Calculated properties

When B_Si-Feᵢ in diamond cubic Si in Fd3̄m (charge 0, spin 3/2, about C3v symmetry, nucleus: Si with 4 Si at 2.36 to 2.39 Å and 1 Fe at 2.81 Å, 2.81 Å from the atom with the most spin, mean of 3 alike) is calculated with r2SCAN on HSE06 geometries, the spin-up minus spin-down electron count in the atom's Voronoi cell is -0.016 electrons.